DFT results

Calculations on the gas-phase reaction Zn(C2H5)2 → Zn(C2H5) + C2H5 with a collision-limit estimate on ωB97M-V//PBE0-D3(BJ) with Lindemann falloff (remark: not checked against measurements) yield a log10 of the upper-bound first-order rate constant (s⁻¹) at 300 °C under 100 Pa of N2 of -5.6.
With a collision-limit estimate on ωB97M-V//PBE0-D3(BJ) with Lindemann falloff, we obtain for the gas-phase reaction Rh2Cl2(PF3)4 → Rh2Cl2(PF3)3 + PF3 (remark: not checked against measurements) a log10 of the upper-bound first-order rate constant (s⁻¹) at 300 °C under 100 Pa of N2 of 1.0.